DFT results

We ran r²SCAN with spin–orbit coupling on Ba1 Br5 Cs1 Li2 (#123) and found that its SOC-induced valence-band spin splitting is 0.00 meV, its spin-splitting coefficient α_VB is 0.00 eV Å, its spin-splitting energy ΔE (CB) is 0.00 meV and its conduction-band spin-splitting coefficient α is 0.00 eV Å.
We ran r²SCAN with spin–orbit coupling on Ce2 O6 Th1 (#71) and found that its SOC-induced valence-band spin splitting is 0.00 meV, its spin-splitting coefficient α_VB is 0.00 eV Å, its spin-splitting energy ΔE (CB) is 0.00 meV and its conduction-band spin-splitting coefficient α is 0.00 eV Å.